Simulation summary

[r²SCAN] trigonal Pt2Sc3(10-10) in No. 164, 7.9-Å-thick slab: calculated energy band gap = 0.0 eV
[HSE06] tetragonal Ni3Mn in No. 139: calculated energy band gap = 0.0 eV; vs measured: Ni3Mn (ordered fcc, Pm-3m): band gap = 0 eV (metallic, no gap)
[HISS] Y6NiBr10 in P-1, (001) surface, 8.3 Å film: calculated energy band gap = 1.3 eV
[HSE06] tetragonal Ta2TiGe2(100) in No. 127, 10.1-Å-thick slab: calculated energy band gap = 0.0 eV
[HSE06] cubic CoRuMgGe(110) in No. 216, 6.3-Å-thick slab: calculated energy band gap = 0.0 eV
[HSE06] tetragonal AlPt2Co3 in No. 123: calculated energy band gap = 0.0 eV
[OFR2] RbKAu2 in Amm2: calculated energy band gap = 0.2 eV
[HSE06] Fe2AgS3 in P21/c, (010) surface, 9.2 Å film: calculated energy band gap = 0.0 eV
[v2-sregTM] orthorhombic Al3Ir(001) in No. 63, 12.7-Å-thick slab: calculated energy band gap = 0.0 eV
[HISS] Ni5Fe4, (100)-oriented slab, approximately 11 Å thick, {110} in cubic notation, with ruthenium replacing the outermost iron: calculated energy band gap = 0.0 eV
[HSE06] rhombohedral Pt2Nb3Ta3(10-10) in No. 155, 4.2-Å-thick slab: calculated energy band gap = 0.0 eV
[N12-SX] AlSiO3, (10-10)-oriented slab, thickness: approx. 8 Å, indexing: ordered cell: calculated energy band gap = 5.2 eV
[HSE06] cubic Cr5MgTe8 in No. 216: calculated energy band gap = 0.0 eV
[HSE06] monoclinic Ga5ZnAg6(010) in No. 12, 4.4-Å-thick slab: calculated energy band gap = 0.0 eV
[GAM] monoclinic BiIn2Au6Sb3 in No. 6: calculated energy band gap = 0.0 eV
[r²SCAN] AsSeCl in C2/m, sheet, 2 layers: calculated energy band gap = 1.3 eV
[r²SCAN] Ba2In2Bi2P in C2/m: calculated energy band gap = 0.0 eV
[r²SCAN] tetragonal InAu5Ca4 in No. 123: calculated energy band gap = 0.0 eV
[HSE06] orthorhombic Zn6Rh3Ta2Hf in No. 35: calculated energy band gap = 0.0 eV
[PBEsol] AgSn4 in P4/nbm: calculated energy band gap = 0.0 eV
[LDA] monoclinic TaVO4(010) in No. 14, 9.4-Å-thick slab: calculated energy band gap = 0.0 eV
[GW (G0W0 from PBEsol)] monoclinic HgZnGeTe4 in No. 5: calculated energy band gap = 0.7 eV
[r²SCAN+D4] triclinic In6CN2 in No. 2: calculated energy band gap = 0.0 eV
[HSE06] tetragonal Na5BrI4(110) in No. 139, 12.7-Å-thick slab: calculated energy band gap = 4.8 eV
[sX-LDA] rhombohedral CsHSe(11-20) in No. 160, 8.4-Å-thick slab: calculated energy band gap = 3.0 eV
[vdW-DF3-opt1] monoclinic Tl3Rb6As2P in No. 5: calculated energy band gap = 0.3 eV
[PBEsol] tetragonal Cu3Ag7(110) in No. 123, 6.0-Å-thick slab: calculated energy band gap = 0.0 eV
[HSE06] LaN2 in Fm-3m: calculated energy band gap = 0.0 eV
[HSEsol] tetragonal Rh4TiHf5(110) in No. 123, 9.2-Å-thick slab: calculated energy band gap = 0.0 eV
[HSE06] VRu3, (111) film, about 9 Å thick: calculated energy band gap = 0.0 eV
[HSE06] cubic AlAgPdHf(110) in No. 216, 11.4-Å-thick slab: calculated energy band gap = 0.0 eV
[vdW-DF] tetragonal Zr2N(101) in No. 141, 8.1-Å-thick slab: calculated energy band gap = 0.0 eV